First-principles data

[the study of doping limits (r2SCAN+rVV10, against HSE06's band edges)] CaCu2S2 [P-3m1]: n-type doping limit (E_CBM − E_F) = 1.577 eV, E_pin(p-type) − E_VBM = -0.55 eV
[the study of doping limits (r2SCAN, against HSE06's band edges)] CdIn4As4Se [R3m]: n-type doping limit (E_CBM − E_F) = -0.703 eV, E_pin(p-type) − E_VBM = 0.14 eV
[the study of doping limits (r2SCAN, against HSE06's band edges)] Ga4GeC4 [P6_3mc]: n-type doping limit (E_CBM − E_F) = 1.25 eV, E_pin(p-type) − E_VBM = 0.08 eV
[the study of doping limits (r2SCAN+rVV10, against HSE06's band edges)] CuAlP2S6 [R3]: n-type doping limit (E_CBM − E_F) = 1.90 eV, E_pin(p-type) − E_VBM = 1.06 eV
[the study of doping limits (r2SCAN, against HSE06's band edges)] CdGa2SnP4 [I-42m]: n-type doping limit (E_CBM − E_F) = 0.41 eV, E_pin(p-type) − E_VBM = 0.46 eV
[the study of doping limits (r2SCAN+rVV10, against HSE06's band edges)] In2AlSb3 [I-4m2]: n-type doping limit (E_CBM − E_F) = -0.30 eV, E_pin(p-type) − E_VBM = -0.70 eV, larger of the n-type and p-type doping limits = -0.30 eV
[the study of doping limits (r2SCAN, against HSE06's band edges)] LiMg2InTe4 [I-42m]: n-type doping limit (E_CBM − E_F) = 0.75 eV, E_pin(p-type) − E_VBM = 0.85 eV, lower of the n-type and p-type doping limits = 0.75 eV
[the study of doping limits (r2SCAN, against HSE06's band edges)] Zn2Sb2O7 [C2/c]: n-type doping limit (E_CBM − E_F) = -0.47 eV